formula	space group	system	theory	remark	result
CaLaAgSeTe₂	Cmcm	-	HISS+SOC	-	calculated lowest direct band-gap energy E_dir 1.858 eV; mh* (harmonic average over directions) 0.406 m_e
Cd₂PbS₂Te	Imm2	same cell size and shape as Cd₂HgS₂Te	hybrid DFT (HSE06)	without LO-TO splitting	ω_max(Γ) 311 cm⁻¹
La₃Mg₂Ga	P-3m1	-	hybrid DFT (HSE06)	-	bulk modulus K 40 GPa
Cu₄SnSiS₆	Cm	-2.4% isotropic strain within the (001) plane	DFT (r2SCAN)	-	min. optical phonon freq. at Γ (imag. as negative) 64.93 cm⁻¹
Cd₇S₂Se₃Te₂	R3m	-	DFT (PBEsol)	-	Voigt–Reuss–Hill shear modulus 14.97 GPa; Young's modulus (Voigt–Reuss–Hill average) 40.83 GPa; C11 74.10 GPa; C12 39.36 GPa; C13 35.32 GPa; C33 80.88 GPa
IrAsTe	Pca2₁	-	DFT (r2SCAN)	-	min. optical phonon freq. at Γ (imag. as negative) 106.2 cm⁻¹; directionally averaged lattice thermal conductivity κL at 300 K 19.18 W/mK; direction-averaged lattice contribution to the thermal conductivity at 300 K with every element isotopically pure 19.83 W/mK
Zr₂FePd	P4/mmm	-	vdW-DF-cx	-	magnetic moment per atom 0.20 μB/atom
Cd₂AgAlTe₄	I-42m	-	DFT (LDA)	-	me* 0.08 m_e